Computed values

| compound | space group | functional | result |
|---|---|---|---|
| SnAl7Sr2 | P-4m2 | DFT-r2SCAN | ε2 at 3 eV excluding the intraband (Drude) term 19; ε2 at 5 eV excluding the intraband (Drude) term 3.9 |
| Sn2Ir3Sr | P6/mmm | DFT-r2SCAN | ε2 at 3 eV excluding the intraband (Drude) term 8.2; ε2 at 5 eV excluding the intraband (Drude) term 5.8 |
| Ag3NiSc4 | P4/mmm | DFT-r2SCAN | ε2 at 3 eV excluding the intraband (Drude) term 9.2; ε2 at 5 eV excluding the intraband (Drude) term 6.2 |
| ZnMgLa | Pmma | DFT-r2SCAN | ε2 at 0.5 eV excluding the intraband (Drude) term 68; ε2 at 0.75 eV excluding the intraband (Drude) term 52; ε2 at 1 eV excluding the intraband (Drude) term 45; ε2 at 1.25 eV excluding the intraband (Drude) term 38; ε2 at 1.5 eV excluding the intraband (Drude) term 31; ε2 at 2 eV excluding the intraband (Drude) term 17 |
| Dy3InN | Pm-3m | DFT-r2SCAN | ε2 at 3 eV excluding the intraband (Drude) term 13; ε2 at 5 eV excluding the intraband (Drude) term 7.9 |
| Mn2BiSrO6 | I4mm | r2SCAN+U | ε2 at 3 eV excluding the intraband (Drude) term 1.1; ε2 at 5 eV excluding the intraband (Drude) term 8.2 |
| Ba2Ge2Bi | Cmmm | r2SCAN+rVV10 | ε2 at 3 eV excluding the intraband (Drude) term 13; ε2 at 5 eV excluding the intraband (Drude) term 6.4 |
| TiTaGaC | P-6m2 | DFT-r2SCAN | ε2 at 0.5 eV excluding the intraband (Drude) term 35; ε2 at 0.75 eV excluding the intraband (Drude) term 37; ε2 at 1 eV excluding the intraband (Drude) term 32; ε2 at 1.25 eV excluding the intraband (Drude) term 30; ε2 at 1.5 eV excluding the intraband (Drude) term 25; ε2 at 2 eV excluding the intraband (Drude) term 17 |
| Al2Co2Ge | P-3m1 | DFT-r2SCAN | ε2 at 3 eV excluding the intraband (Drude) term 10; ε2 at 5 eV excluding the intraband (Drude) term 12 |
| CuAg12Au3 | P4/mmm | DFT-r2SCAN | ε2 at 3 eV excluding the intraband (Drude) term 3.1; ε2 at 5 eV excluding the intraband (Drude) term 4.3 |
| Pt5Ba2B4 | C2/m | DFT-r2SCAN | ε2 at 0.5 eV excluding the intraband (Drude) term 42; ε2 at 0.75 eV excluding the intraband (Drude) term 21; ε2 at 1 eV excluding the intraband (Drude) term 19; ε2 at 1.25 eV excluding the intraband (Drude) term 20; ε2 at 1.5 eV excluding the intraband (Drude) term 18; ε2 at 2 eV excluding the intraband (Drude) term 15 |
| AgPtLa | Pnma | DFT-r2SCAN | ε2 at 0.5 eV excluding the intraband (Drude) term 73; ε2 at 0.75 eV excluding the intraband (Drude) term 55; ε2 at 1 eV excluding the intraband (Drude) term 31; ε2 at 1.25 eV excluding the intraband (Drude) term 20; ε2 at 1.5 eV excluding the intraband (Drude) term 16; ε2 at 2 eV excluding the intraband (Drude) term 11 |
| ordered NbW1.5Mo0.5 | Imma | DFT-r2SCAN | ε2 at 0.5 eV excluding the intraband (Drude) term 39; ε2 at 0.75 eV excluding the intraband (Drude) term 32; ε2 at 1 eV excluding the intraband (Drude) term 29; ε2 at 1.25 eV excluding the intraband (Drude) term 32; ε2 at 1.5 eV excluding the intraband (Drude) term 30; ε2 at 2 eV excluding the intraband (Drude) term 22 |
| SnCoU | P-62m | DFT-r2SCAN | ε2 at 0.5 eV excluding the intraband (Drude) term 37; ε2 at 0.75 eV excluding the intraband (Drude) term 28; ε2 at 1 eV excluding the intraband (Drude) term 22; ε2 at 1.25 eV excluding the intraband (Drude) term 27; ε2 at 1.5 eV excluding the intraband (Drude) term 29; ε2 at 2 eV excluding the intraband (Drude) term 27 |
| NbZrLaN3 | P21/m | DFT-r2SCAN | ε2 at 3 eV excluding the intraband (Drude) term 9.6; ε2 at 5 eV excluding the intraband (Drude) term 6.3 |
| AlPtLa | Pbcm | DFT-r2SCAN | ε2 at 3 eV excluding the intraband (Drude) term 10; ε2 at 5 eV excluding the intraband (Drude) term 8.8 |
| Zn7Sr2 | R-3m | DFT-r2SCAN | ε2 at 3 eV excluding the intraband (Drude) term 9.2; ε2 at 5 eV excluding the intraband (Drude) term 4.3 |
| GaZr5Si3 | P63/mcm | DFT-r2SCAN | ε2 at 0.5 eV excluding the intraband (Drude) term 53; ε2 at 0.75 eV excluding the intraband (Drude) term 32; ε2 at 1 eV excluding the intraband (Drude) term 25; ε2 at 1.25 eV excluding the intraband (Drude) term 21; ε2 at 1.5 eV excluding the intraband (Drude) term 20; ε2 at 2 eV excluding the intraband (Drude) term 19 |
| AlLa3O | Pm-3m | r2SCAN+rVV10 | ε2 at 0.5 eV excluding the intraband (Drude) term 29; ε2 at 0.75 eV excluding the intraband (Drude) term 35; ε2 at 1 eV excluding the intraband (Drude) term 25; ε2 at 1.25 eV excluding the intraband (Drude) term 26; ε2 at 1.5 eV excluding the intraband (Drude) term 28; ε2 at 2 eV excluding the intraband (Drude) term 19 |
| SnMg2Ag3S6 | C2/m | DFT-r2SCAN | ε2 at 0.5 eV excluding the intraband (Drude) term 7.8; ε2 at 0.75 eV excluding the intraband (Drude) term 4.0; ε2 at 1 eV excluding the intraband (Drude) term 1.8; ε2 at 1.25 eV excluding the intraband (Drude) term 1.3; ε2 at 1.5 eV excluding the intraband (Drude) term 1.4; ε2 at 2 eV excluding the intraband (Drude) term 2.2 |
| Bi4PtRh | P21/c | r2SCAN+rVV10 | ε2 at 0.5 eV excluding the intraband (Drude) term 57; ε2 at 0.75 eV excluding the intraband (Drude) term 27; ε2 at 1 eV excluding the intraband (Drude) term 38; ε2 at 1.25 eV excluding the intraband (Drude) term 49; ε2 at 1.5 eV excluding the intraband (Drude) term 39; ε2 at 2 eV excluding the intraband (Drude) term 35 |
| Pd2Sr3Ba2 | C2/m | DFT-r2SCAN | ε2 at 3 eV excluding the intraband (Drude) term 6.1; ε2 at 5 eV excluding the intraband (Drude) term 2.6 |
| In3ZnBa2 | Cm | DFT-r2SCAN | ε2 at 3 eV excluding the intraband (Drude) term 15; ε2 at 5 eV excluding the intraband (Drude) term 4.0 |
| Ti2CuSe4 | Fd-3m | DFT-r2SCAN | ε2 at 0.5 eV excluding the intraband (Drude) term 17; ε2 at 0.75 eV excluding the intraband (Drude) term 9.3; ε2 at 1 eV excluding the intraband (Drude) term 11; ε2 at 1.25 eV excluding the intraband (Drude) term 8.4; ε2 at 1.5 eV excluding the intraband (Drude) term 9.0; ε2 at 2 eV excluding the intraband (Drude) term 11 |